We ran r2SCAN meta-GGA on amorphous TaB2 (without spin) (remark: not checked against measurements; a learned potential made the glass) and found that its mass density (ρm) is 11.28 g/cm3 and its density of states at the Fermi level is 0.24 states/(eV atom).